According to r2SCAN+U, a (01-12)-oriented surface of rhombohedral CrMoO3 (R3c) has a surface energy of 1.6 J/m2.

According to r2SCAN meta-GGA, trigonal BaGeTeO6 (P312) has a bulk modulus of 106 GPa.